Computed values

With r2SCAN+rVV10, we obtain for a surface O atom (bonded to H and Hf, and to Al of the adsorbate; accepting an H bond from O; 2.0 Å below the adsorbate-free surface's top heavy atom) beside the adsorbed product of the step O-H* + AlMe2(OiPr) → O-AlMe(OiPr)* + CH4 on amorphous HfO2 with 6.7 OH per nm² (coverage 0.84 per nm²) (remark: one small patch, and a learned potential made the glass; the product may have lower forms) an internuclear distance of the oxygen-hydrogen bond of 0.97 Å, an internuclear distance of the oxygen-hafnium bond of 2.26 Å, a d(O–Al_ads) of 1.84 Å and a H···A hydrogen-bond length (accepted from O) of 2.15 Å.
Calculations on a surface O atom (bonded to H and Si, and to Hf of the adsorbate; donating an H bond to O; 0.2 Å above the adsorbate-free surface's top heavy atom) beside intact adsorbed Hf(NMe2)4 on Si0.5Ge0.5(100) with all dimers as OH–Si–Ge–H, alternating in orientation along the row (adsorbed at an areal density of 0.82/nm²) with r2SCAN+rVV10 (remark: one random arrangement of the alloy; at best metastable, as a reacted form is lower) yield an internuclear distance of the oxygen-hydrogen bond of 0.97 Å, an internuclear distance of the oxygen-silicon bond of 1.86 Å, a d(O–Hf_ads) of 2.19 Å and a H···O hydrogen-bond length (as donor) of 2.17 Å.
Calculations on a surface O atom (bonded to H and 2 Mg, and to Mo of the adsorbate; donating 2 H bonds to O; 0.5 Å above the adsorbate-free surface's top heavy atom) beside intact adsorbed MoO2Cl2 on MgO with a hydroxylated (111) face carrying bridging OH at an areal density of 13.1 nm⁻² (adsorbed at an areal density of 1.09/nm²) with r2SCAN+rVV10 (remark: a bond of the surface opens) yield an internuclear distance of the oxygen-hydrogen bond of 0.98 Å, an internuclear distance of the oxygen-magnesium bond of 2.34 Å, a d(O–Mo_ads) of 2.09 Å and a shortest donated H···O hydrogen-bond length of 2.05 Å.
With r2SCAN+rVV10, we obtain for a surface O atom (bonded to H and Si, and to Al of the adsorbate; 0.1 Å below the adsorbate-free surface's top heavy atom) beside the adsorbed product of the step O-H* + O-AlCl2* → (O)2AlCl* + HCl (earlier: AlCl3 monomer binds at O-H and loses Cl as HCl) on α-cristobalite SiO2(101) surface with 4.9 single silanol groups per nm² (adsorbed at an areal density of 0.61/nm²) (remark: the product may have lower forms) an internuclear distance of the oxygen-hydrogen bond of 0.97 Å, an internuclear distance of the oxygen-silicon bond of 1.69 Å and a d(O–Al_ads) of 1.93 Å.
With PBEsol at r2SCAN's lattice, we obtain for the oxygen-hydrogen pair (O_{As}–H_{i}) in zincblende gallium(III) arsenide (charge state +2, Cs symmetry) a defect bond length d_O-H from a single-k-point calculation in the 64-site supercell of 0.987 Å.